At the r²SCAN+rVV10 level, triclinic BaAg₂RuBr₈ in #2 shows an exfoliation energy per unit area of 16.8 meV/Å², an energy per atom required to isolate a layer from the bulk of 83 meV per atom, an ionisation energy I of the free-standing layer of 6.64 eV and a χ (monolayer) of 6.29 eV.
According to r²SCAN+U+rVV10, monoclinic Fe(OH)Br in #12 has an exfoliation energy per unit area of 26.3 meV/Å², an energy per atom required to isolate a layer from the bulk of 70 meV per atom, an ionisation energy I of the free-standing layer of 5.62 eV and a χ (monolayer) of 2.33 eV.
At the r²SCAN+rVV10 level, Mo2Te3Se in Pm shows an exfoliation energy per unit area of 19.7 meV/Å², an energy per atom required to isolate a layer from the bulk of 71 meV per atom, an exfoliation energy for a more favorable stacking order of 20.7 meV/Å², a N(EF) of the monolayer of 0.21 per eV per atom and a single-layer band overlap of 0.23 eV.
According to r²SCAN+rVV10, AgNb2Se4S2 in C2/m has an exfoliation energy per unit area of 22.7 meV/Å², an energy per atom required to isolate a layer from the bulk of 82 meV per atom, a N(EF) of the monolayer of 0.51 per eV per atom, a work function W of the 2D sheet of 5.52 eV and a monolayer thickness between outermost atomic centers of 3.63 Å.
At the r²SCAN+rVV10 level, monoclinic PtNb₈Se₂₀ in #12 shows an exfoliation energy per unit area of 21.9 meV/Å², an energy per atom required to isolate a layer from the bulk of 64 meV per atom, a N(EF) of the monolayer of 0.21 per eV per atom, a work function W of the 2D sheet of 5.13 eV and a monolayer thickness between outermost atomic centers of 7.77 Å.
At the r²SCAN+rVV10 level, RbKFe2P2 in P4mm shows an exfoliation energy per unit area of 21.6 meV/Å², an energy per atom required to isolate a layer from the bulk of 53 meV per atom, a N(EF) of the monolayer of 0.76 per eV per atom, a work function difference ΔΦ between the two faces of the monolayer of 0.07 eV and a monolayer thickness between outermost atomic centers of 6.16 Å.
At the r²SCAN+rVV10 level, TaWTeSe3 in Pm shows an exfoliation energy per unit area of 23.6 meV/Å², an energy per atom required to isolate a layer from the bulk of 81 meV per atom and an exfoliation energy for a more favorable stacking order of 24.0 meV/Å².
According to r²SCAN+rVV10, monoclinic MoO₃ (molybdic anhydride) in #7 has an exfoliation energy per unit area of 31.1 meV/Å², an energy per atom required to isolate a layer from the bulk of 51 meV per atom, an exfoliation energy of the unrelaxed monolayer of 61.2 meV/Å², an exfoliation energy for a more favorable stacking order of 49.4 meV/Å² and a work function difference ΔΦ between the two faces of the monolayer of 3.04 eV.